Calculated properties

Pb<sub>3</sub>GeSn<sub>2</sub>S<sub>2</sub>Se<sub>4</sub> (Amm2); DFT-HSE06; calculated band gap 0.50 eV